DFT results

crystal  space group  system  method  remark  result
bare Ru(0001)  -  reaction C2F3O2* → C2F3O* + O* at a full inhibitor layer of CF3COOH (bound by CF3COOH → C2O2F3* + ½ H2; 6.3 per nm²), 1.57 nm² cell  transition-state theory on optB88-vdW//r2SCAN+rVV10  r2SCAN+rVV10 missed its lab check on layers' densities and losses; the products may lie far above their lowest places  log k_b (base 10, backward reaction, s⁻¹) at 250 °C 9.5
Si(100)-(2×1):H with one H on each dimer atom  -  etch step (*Si)2Si(OH)2 + H2O(g) → (*Si)Si(OH)3 + *SiH (H2O breaking the Si-Si back bond; once the site has reacted with 1 H2O), 1.18 nm² cell  r2SCAN+rVV10  this method missed its lab check on barriers  ΔE‡ relative to the adsorbed state 1.32 eV; relative energy of the transition state, with the separated reactants as zero 0.82 eV; reverse reaction barrier 1.73 eV
the gas-phase dissociative ionization e⁻ + disilazane → SiH3NHSiH2 + H⁺ + 2 e⁻  -  -  B2GP-PLYP-D3(BJ)//ωB97X-D3(BJ)  not checked against measurements  thermochemical threshold E_th(0 K) 17.36 eV
unsupported 8-cation-layer slab model of the (01-12) surface of α-Al2O3 (corundum, R-3c)  -  indexed on a 4.8 × 4.8 × 13.0 Å cell, with 1 HCl taken up on each face per 24 Å² cell  r2SCAN+rVV10  not checked against measurements  mean bond distance for surface chlorine with 1 nearest-neighbour cation 2.21 Å; average partial charge (Bader) on surface Cl attached to 1 cation -0.79 e; ⟨M–O⟩ bond length of 3-coordinated surface O atoms 1.83 Å; avg. Bader charge of surface O (CN = 3) -1.64 e; ⟨M–O⟩ bond length of 4-coordinated surface O atoms 1.92 Å; avg. Bader charge of surface O (CN = 4) -1.68 e
uncharged aqueous species [Ti(C4H3O5)(OH)(H2O)2]  -  distorted octahedral, singlet, ligand bound by 1 alcohol O and 2 carboxyl O; ligand, in any protonation state: L-malate  B3LYP-D4/C-PCM with no outer waters  -  bond length from Ti to the ligand's alcohol O 1.825 Å; shortest Ti–O(carboxyl) bond length 1.937 Å; d_max(Ti–O_carboxyl) 2.060 Å; Ti–O distance to the hydroxido ligand 1.799 Å; shortest bond distance between titanium and an aqua ligand 2.130 Å; maximum Ti–O(water) bond length 2.155 Å
the aqueous cleavage of the Si-C bond of SiF3-CH2SiH3 (a cluster model of SiC or SiCO) by acid hydrolysis with H3O⁺  -  3 further explicit waters, etchant at 1 mol/L, associative path  ωB97M-V/SMD//B3LYP-D4  this method missed its lab check; the change with temperature is unreliable; probably too high, as the hydronium must stay beside the bond  ΔG‡ at 80 °C (maximum rise in G from the reactants or any prior minimum) 194.1 kJ mol⁻¹; lg(k/s⁻¹) per bond from Eyring theory at 80 °C and c(etchant) = 1 mol/L -15.8; ΔG‡ at 160 °C (maximum rise in G from the reactants or any prior minimum) 211.5 kJ mol⁻¹; lg(k/s⁻¹) per bond from Eyring theory at 160 °C and c(etchant) = 1 mol/L -12.5
rock-salt GaN co-doped with 25 at.% Ca and 25 at.% Hf (cation basis)  -  stress-free, one quasi-random Ga24Ca12Hf12N48 cell  PBEsol  not checked against measurements  a 4.537 Å
wurtzite AlN  No. 186  missing nitrogen atom, charge -2, spin 1/2, about Cs symmetry, nucleus: N with 4 Al at 1.87 to 2.02 Å, 2.02 Å from the atom with the most spin, mean of 2 alike  PBEsol on HSE06 geometries  the sign means little, as η is near 1  e²Qq/h (¹⁴N) -0.41 MHz
monoclinic ZrO2  -  palladium-on-zirconium substitution, in its lowest form at each charge  HSE06  the supercell may bias an open shell's anisotropy; not checked against measurements  minimum eigenvalue of the elastic dipole tensor P(q = -1), electron chemical potential at the VBM (positive for a defect that expands the host) -2.5 eV; second-largest principal value of the elastic dipole tensor P_ij at q = -1 with the Fermi level at the valence band edge (positive sign for expansion) 2.4 eV; highest elastic dipole principal value for the defect with charge -1, Fermi level at the top of the valence band (expansion positive) 6.7 eV
B(OH)F-OSi(OH)3 + F⁻ reaction in water (B-O cleavage, borosilicate glass cluster model)  -  3 further explicit waters, etchant at 1 mol/L, associative path  PBE0-D3(BJ)/SMD//B3LYP-D4  this method missed its lab check  complexation free energy at 25 °C (reactant complex minus separated reactants) -11.9 kJ mol⁻¹; ΔG of TS1 for B-F bond formation at 25 °C with respect to the separate reactants 12.5 kJ mol⁻¹; Gibbs free energy change for forming the intermediate adduct from the separated reactants at 25 °C -31.4 kJ mol⁻¹; product-complex free energy at 25 °C, referenced to the free reactants -25.4 kJ mol⁻¹
monoclinic (P21/c) Hf0.5Zr0.5O2  -  clamped to the polar phase's (001) plane at -3% biaxial strain, in its own lowest orientation, one quasi-random Hf16Zr16O64 cell  r2SCAN  not checked against measurements  mean strain-clamped static permittivity, electronic plus ionic 17.7; ε_⊥ at constant strain (long axis ∥ film normal, twofold axis in the film plane) 15.2; average high-frequency dielectric constant ε_∞ 4.74; lowest principal low-frequency permittivity at constant strain, electronic plus ionic 14.9; intermediate principal clamped static permittivity ε^S 18.6; highest principal static relative permittivity at constant strain 19.6
reaction HF* → F* + H* on Al-terminated θ-CuAl2(001) precovered with 10.9 F per nm²  -  1.46 nm² cell  harmonic transition-state theory on r2SCAN+rVV10//rev-vdW-DF2  the same calculation in rev-vdW-DF2 missed its lab check on clean surfaces' barriers; the surface itself rearranges; the layer has a lower arrangement that the search missed; the barrier may be too high, as the path starts above the reactants' lowest state; counts from the reactant's rearranged layer; the top may be too high, as its layer is in a higher form than the reactant's; the search may have missed a lower arrangement of the layer; may include a further rebuilding of the surface; the saddle is mainly another motion than the bond's breaking  base-10 logarithm of the per-site reverse rate constant in s⁻¹ at 300 °C and unit coverages -20.6
single iridium atom on the (111) face of copper  -  -  r2SCAN+rVV10  -  closest Cu separation at the diffusion saddle point (lowest-barrier hop) 2.36 Å; height above the topmost atom of the clean surface at the saddle point of the lowest-barrier hop 1.80 Å; QTAIM (Bader) charge at the saddle point of the lowest-barrier hop -0.37 e; adatom local spin magnetic moment, magnitude, by Hirshfeld analysis at the saddle of the minimum-barrier hop 1.27 Bohr magnetons
CH2F2/fluorinated m-HfO2(-111) (18.3 F nm⁻²)  -  coverage 0.76 per nm², intact  HSE06-D3//r2SCAN+rVV10  not checked against measurements; the surface is metastable, as it has a lower form  adsorption energy, defined as E(adsorbate/surface) − E(surface) − E(free adsorbate) -0.40 eV
Nb2AlC MAX phase  No. 194  -  r2SCAN + SOC  not checked against measurements  ballistic-limit conductance per cross-sectional area, current crossing the (0001) plane 0.249 ×10¹⁵ S/m²; ballistic-limit conductance per cross-sectional area, current crossing the (10-10) plane 0.663 ×10¹⁵ S/m²; ballistic-limit conductance per cross-sectional area, current crossing the (11-20) plane 0.673 ×10¹⁵ S/m²; ballistic-limit conductance per cross-sectional area, current crossing the (10-11) plane 0.655 ×10¹⁵ S/m²; average Sharvin conductance per unit area over all plane orientations 0.561 ×10¹⁵ S/m²
gas-phase reaction V(OiPr)4 → VH(OiPr)3 + Me2CO  -  -  transition-state theory on PBE0-D3(BJ)  not checked against measurements; the saddle lies below the separated products  log10(k∞/s⁻¹) at 200 °C -7.4; log10(k∞/s⁻¹) at 300 °C -3.7; log10(k∞/s⁻¹) at 400 °C -1.1
LiRuGa2  Fm-3m  (001) top surface, current along [110], single crystal with fully diffuse surfaces  r2SCAN + a Boltzmann size-effect model  not checked against measurements; its bulk resistivity comes from a calculation that missed its lab check  electrical resistivity as a 5 nm thin film at 295 K 32.9 μΩ-cm; electrical resistivity as a 10 nm thin film at 295 K 27.9 μΩ-cm; electrical resistivity as a 20 nm thin film at 295 K 25.4 μΩ-cm
O_i in a-Ga2O3  -  at a site where it rests at charge 0 as a peroxide ion, with O bonded to Ga at 1.97 Å, Ga at 2.01 Å, and O bonded to Ga at 1.88 Å, Ga at 2.12 Å  r2SCAN  a learned potential made the glass; not checked against measurements, and a related check on crystals missed; a single hole may be bound too weakly; one site in one model  defect correlation energy U_eff -0.76 eV
pristine Mo(110) compared to a-TiO2 with a surface OH density of 4.1 per nm²  -  initial uptake of MoCl5 after the inhibitor butylphosphonic acid (100 Pa; a layer with a one-molecule gap in each cell wherever it stays), precursor at 10 Pa  transition-state theory on optB88-vdW//r2SCAN+rVV10 (no better than guessing on published processes)  r2SCAN+rVV10 missed its lab check on sticking probabilities; first steps on ideal surfaces, not a film's selectivity; one patch of a glass that a learned potential made; this approach missed its lab check on selectivity  log10 of the uptake rate ratio of Mo(110) to TiO2 at 250 °C 0.1
hydrogenated amorphous silicon carbonitride (SiCN:H) with 39% H (modelled as Si36N22C28H54)  -  reaction Si-N + HBr → Si-Br + H-N of one molecule with one Si-N bond, at one 1.77 Å bond picked for a low transition state, with the attacked Si bonded to 1 H, 1 N and 2 C, and the leaving N to 1 H and 2 Si at angles of 114° and 121° to the bond, with the molecule beside it, before it reacts  r2SCAN+rVV10  the glass is a bond-switching model  Si(attacked)–N(leaving) distance 1.77 Å; distance from the molecule-derived Br to the attacked Si site 4.49 Å; r(Br_mol···H_transferred) 1.43 Å; leaving N–transferred H separation 5.58 Å
RhAl  No. 221  free-standing 1.46 nm diameter [100] nanowire, 38 atoms per repeat, as Al19Rh19, 300 K, current along the wire  r2SCAN  not checked against measurements  conductance in the ballistic limit 9.99 G₀; area-normalized ballistic conductance 0.459 ×10¹⁵ S/m²; per-area ballistic conductance ratio (G/A)/(G/A)_bulk 0.980; CRTA conductivity divided by the bulk value at identical τ 0.844
loss of one H atom from adsorbed HN(CH3)2 to the Mo(110) surface, leaving CH3NHCH2* and H*  -  -  rev-vdW-DF2  not checked against measurements  reaction energy for separately adsorbed reactants and products -0.66 eV
gas-phase ion-pair dissociation e⁻ + RuH(CO)3 → Ru(CO)3⁺ + H⁻ + e⁻  -  -  PBE0-D3(BJ)//ωB97X-D3(BJ)  not checked against measurements  thermochemical threshold E_th(0 K) 9.47 eV
Mo→Al substitution (Mo in place of Al) at the Σ3 (111)[1-10] symmetric tilt GB in CsCl-structure RuAl  -  substituting on the most open Al site, one solute atom per 0.62 nm²  r2SCAN  not checked against measurements  solute segregation energy, referenced to a substitutional site in bulk RuAl (negative values favour segregation) 0.64 eV
model ruthenium native oxide, disordered RuO2 on Ru(0001), OH density 3.8 per nm²  -  reaction O-H* + Hf(NMe2)4 → O-Hf(NMe2)3* + HNMe2 (Hf(NMe2)4 = tetrakis(dimethylamido)hafnium) at a full inhibitor layer of acetic acid (bound by AcOH + OH* → C2H3O2* + H2O; 3.8 per nm²), less one molecule per cell,, 1.57 nm² cell, gas at 10 Pa  transition-state theory on r2SCAN+rVV10  not checked against measurements; from a constrained structure, not a true saddle; one patch of a glass that a learned potential made; other bonds change too; the reference layer relaxed to a lower form; with estimated vibrations  log₁₀ of the net reaction rate per surface site (s⁻¹) at 150 °C, side reactions ignored 4.1; log₁₀ of the net reaction rate per surface site (s⁻¹) at 250 °C, side reactions ignored 4.1; log₁₀ of the net reaction rate per surface site (s⁻¹) at 350 °C, side reactions ignored 4.0
TiN(111), with a full layer of O in the places of the next N, and H on one O in three  -  reaction O-H* + Mo(MeCp)(CO)2(NO) → O-Mo(CO)2(NO)* + MeCpH (Mo(MeCp)(CO)2(NO) = dicarbonyl(methylcyclopentadienyl)(nitrosyl)molybdenum), 0.93 nm² cell, gas at 10 Pa  transition-state theory on rev-vdW-DF2//r2SCAN+rVV10  this method missed its lab check on sticking probabilities; the path was followed in a higher electronic state  Arrhenius activation energy at 250 °C, relative to the adsorbed state 1.46 eV; log k (base 10, k in s⁻¹) for the surface reaction from the adsorbed state at 250 °C -1.8; log k_b (base 10, backward reaction, s⁻¹) at 250 °C 5.8; log10 of the reactive sticking probability at 250 °C -13.2
3R-MoS2  No. 160  interstitial fluorine atom, with the pure elements as reservoirs  HSE06  a lower state may be missing; not checked against measurements  energy of defect formation with the Fermi level at the gap centre -0.22 eV; preferred defect charge q with the electron chemical potential at mid-gap -1 e; defect formation energy of the +1 charge state for E_F at the valence band edge -0.26 eV; defect formation energy of the -1 charge state for E_F at the valence band edge 0.45 eV
loss of one Br atom from adsorbed SiBr3 to the surface, forming SiBr2* and Br*, on Si-terminated Mo3Si(110)  -  -  optB88-vdW//rev-vdW-DF2  the same calculation in rev-vdW-DF2 missed its lab check  reaction barrier measured from the adsorbed reactant 0.20 eV
In-Ga-Zn oxide (amorphous, 5:1:3 metal atomic ratio)  -  O atom (of a hydroxyl; neighbours In at 2.19 Å (which has 6 O), In at 2.21 Å (6 O), In at 2.44 Å (6 O); H at 0.966 Å; 0.97 Å from the defect) at interstitial H (charge +1; as a hydroxyl; nearest metals Zn at 2.3 Å, In at 2.6 Å, In at 2.7 Å, In at 2.7 Å and Zn at 3.0 Å)  r2SCAN  not checked against measurements; a learned potential made the glass; without the cell's charged background, about 0.2 eV higher per unit of positive charge; with the core hole its sign may differ  initial-state contribution to the O 1s binding energy shift from the average over O atoms in the defect-free film 0.88 eV; O 1s BE shift (initial state only, same atom, defective minus pristine) 1.69 eV
reaction Ir(cyclo[CCH2CH2CHCHCH2CH2CH])(MeCp)* → Ir(MeCp)* + cyclo[CCH2CH2CHCHCH2CH2CH]* on Ir(211)  -  -  harmonic transition-state theory on optB88-vdW//rev-vdW-DF2  the same calculation in rev-vdW-DF2 missed its lab check on barriers  log10 of the forward rate coefficient in s⁻¹ at 200 °C 12.3; log10 of the forward rate coefficient in s⁻¹ at 300 °C 12.3; log10 of the forward rate coefficient in s⁻¹ at 400 °C 12.4; base-10 logarithm of the per-site reverse rate constant in s⁻¹ at 300 °C and unit coverages 7.7
isolated GaN(0001) slab of 3 cation planes built from the P6_3mc wurtzite phase  -  2×2 cell, with 3 × (F⁻ added on the positive face and H⁺ added on the negative face) per 35 Å² cell  r2SCAN+rVV10  not checked against measurements  effective coordination number (ECN) in cation layer 1, counting from the positively polarised face 4.2; effective coordination number (ECN) in cation layer 2, counting from the positively polarised face 4.0; effective coordination number (ECN) in cation layer 3, counting from the positively polarised face 4.0
polar orthorhombic (Pca21) HfO2 with Gd on 6.25% of the cation sites, Ti on 3.12% of the cation sites and compensating vacancies on 1.56% of the O sites  -  stress-free, one quasi-random Hf29Gd2TiO63 cell, uniform polarization reversal with the polar and spacer layers swapping roles  PBEsol  not checked against measurements; another path to the same state is lower  ΔE_sw (switching barrier) 83.3 meV per formula unit